Compound, Space group, System, Functional, Remark, Surface energy γ [J/m2], observed
full-Heusler Co2FeGa, -, (110) facet, DFT (r2SCAN), -, 2.23, -
Co, Fm-3m, (111) surface, DFT (r2SCAN), -, 2.41, "Co (Fm-3m): mean surface energy 2.282 J/m² (high temperature, near melting point)"
Co6AlSi, P4/mmm, (113) surface, DFT (r2SCAN), -, 2.38, -
Ti3N2, "R-3c, no. 167", (10-14) facet, DFT (r2SCAN), -, 2.49, -
CuPt-ordered Ga2AsP, R3m, (11-20) surface, r2SCAN+rVV10, -, 0.93, -
ZrCuGe2, "P4/nmm, no. 129", (102) facet, DFT (r2SCAN), -, 1.49, -
Sr3Lu4O9, "R32, no. 155", (01-12) facet, DFT (r2SCAN), -, 1.07, -
Pt6Cu5Ge, "Cmmm, no. 65", (132) facet, DFT (r2SCAN), -, 1.59, -
ordered TiGe0.25Si1.75, "I212121, no. 24", (010) facet, DFT (r2SCAN), -, 1.94, -
L12 yttrium trialuminide, -, (210) facet, DFT (r2SCAN), -, 1.17, -
Nb2Mo, "I4/mmm, no. 139", (102) facet, DFT (r2SCAN), -, 2.73, -
Nd2ScSi2, "P4/mbm, no. 127", (100) facet, DFT (r2SCAN), -, 1.28, -
Ga4Bi3As, "P-43m, no. 215", (211) facet, r2SCAN+rVV10, -, 0.67, -
Co6GaGe, "P4/mmm, no. 123", (100) facet, DFT (r2SCAN), -, 1.82, -
Ba3La4O9, R3, (01-12) surface, DFT (r2SCAN), perhaps lowered by a distortion, 0.72, -
La2MgNi16, "R3m, no. 160", (0001) facet, DFT (r2SCAN), -, 1.83, -